DFT results

HSE06 run on LaHS2 (P21/m, No. 11), under uniaxial strain of -2% in the [100] direction finished: calculated smallest direct gap = 3.450 eV, energy relative to the unstrained cell = 1.742 meV/atom, uniaxial stress, positive in tension = -1.239 GPa
LDA run on HfTi2Ga (P4/mmm, No. 123) finished: formation energy = -0.33 eV per atom